Calculated properties

* amorphous indium-zinc oxide (1:2 In:Zn), O atom (neighbours Zn at 1.93 Å (which has 4 O), Zn at 1.96 Å (4 O), In at 2.17 Å (6 O), In at 2.35 Å (6 O)), non-defective cell, melt-quench realization 3: HSE06 ΔSCF on r2SCAN geometries (remark: not checked against measurements; a learned potential made the glass) XPS chemical shift ΔEb of the O 1s level relative to its mean in the defect-free film -0.17 eV
* bilayer model 2 of a-SiO₂ on top of a-InGaZnO₄, O atom (bonded to 1 Ga at 1.93 Å, 1 Zn at 2.07 Å and 2 In at 2.14 to 2.31 Å; 3.2 Å from the defect's centre; 3.2 Å into the amorphous InGaZnO4 from the interface) at an O vacancy with added Cl (charge +1; 6.4 Å into the amorphous InGaZnO4 from the interface) in a stack: r2SCAN ΔSCF on HSE06 geometries (remark: atoms' shifts narrowly missed their lab check; one small model of the interface; includes a wider rearrangement of the stack) O 1s chemical shift from the average binding energy in the bulk-like region of the amorphous InGaZnO₄ in the absence of the defect 1.00 eV
* amorphous indium gallium zinc oxide with an atomic ratio of In:Ga:Zn = 3:1:2, O atom (neighbours Ga at 1.89 Å (which has 4 O), In at 2.10 Å (5 O), In at 2.18 Å (6 O), In at 2.33 Å (5 O); 2.7 Å from the defect) at interstitial H (charge -1; as H on metal; nearest metals In at 1.9 Å, In at 2.0 Å, Zn at 2.3 Å, Zn at 2.8 Å and In at 3.2 Å): HSE06 ΔSCF on r2SCAN geometries (remark: not checked against measurements; a learned potential made the glass; usually not the lowest form at this charge; without the cell's charged background, about 0.2 eV higher per unit of positive charge) XPS chemical shift ΔEb of the O 1s level relative to its mean in the defect-free film 0.22 eV
* hydroxylated hexagonal La₂O₃(0001) (10.0 OH/nm²), O atom (bonded to C, and to 2 La of the surface) of intact adsorbed acetic acid, coverage = 0.83/nm2: HSE06 ΔSCF on r2SCAN+rVV10 geometries (remark: its lab check passed, but had no case like this; one of several forms of this termination; the surface is metastable, as it has a lower form; the substrate's O line converged slowly; at best metastable, as a reacted form is lower; a bond of the surface opens; a little less sure, as it converged slowly) O 1s core-level shift with respect to the substrate line 2.22 eV
* monoclinic ZrO2 [P21/c], La on Zr's site next to Ta on Zr's site, charge 0, atom: O with 1 Ta at 1.94 Å, 1 Zr at 2.12 Å and 1 La at 2.45 Å, 1.9 Å from the defect: r2SCAN ΔSCF (remark: such values missed their lab check) O 1s binding energy shift with respect to the corresponding site in the pristine bulk 0.10 eV, ΔEB(O 1s) relative to the perfect-crystal O site average -0.13 eV, initial-state O 1s binding-energy shift with respect to the corresponding site in the pristine crystal 0.21 eV, core-hole screening component of the oxygen 1s XPS chemical shift vs. the same crystallographic site in the defect-free crystal -0.11 eV
* amorphous indium gallium zinc oxide with an atomic ratio of In:Ga:Zn = 1:3:6, O atom (of a hydroxyl; neighbours Ga at 1.96 Å (which has 5 O), Zn at 2.00 Å (4 O); H at 0.976 Å; 0.98 Å from the defect) at interstitial H (charge +1; as a hydroxyl; nearest metals Ga at 2.4 Å, Zn at 2.6 Å, Zn at 2.6 Å, Ga at 2.8 Å and Zn at 3.1 Å): r2SCAN ΔSCF (remark: a learned potential made the glass; without the cell's charged background, about 0.2 eV higher per unit of positive charge) XPS chemical shift ΔEb of the O 1s level relative to its mean in the defect-free film 1.25 eV
* a-HfO₂ on monolayer WSe₂, O atom (bonded to 3 Hf at 2.00 to 2.20 Å; 1.1 Å from the defect's centre; 3.4 Å into the amorphous HfO2 from the interface) at an O vacancy (charge +2; 4.2 Å into the amorphous HfO2 from the interface) in a stack: PBEsol ΔSCF on HSE06+D3(BJ) geometries (remark: atoms' shifts narrowly missed their lab check; one small model of the interface; atoms move off their sites) XPS binding-energy shift of O 1s from the same atom's defect-free value 1.40 eV, O 1s ΔBE, initial-state part (with defect minus without, same atom) 1.30 eV, final-state (screening) contribution to the O 1s binding energy shift relative to the same atom in the defect-free structure 0.10 eV
* amorphous In-Ga oxide (In:Ga = 1:2), O atom (neighbours Ga at 1.84 Å (which has 4 O), Ga at 1.91 Å (4 O), Ga at 1.94 Å (3 O); 2.43 Å from the defect) at an O vacancy (charge 0; the missing O was bonded to 2 In and 1 Ga; nearest metals Ga at 1.4 Å, In at 2.1 Å, In at 2.5 Å, Ga at 2.9 Å and Ga at 3.3 Å): LAK ΔSCF on r2SCAN geometries (remark: not checked against measurements; a learned potential made the glass) XPS chemical shift ΔEb of the O 1s level relative to its mean in the defect-free film 0.32 eV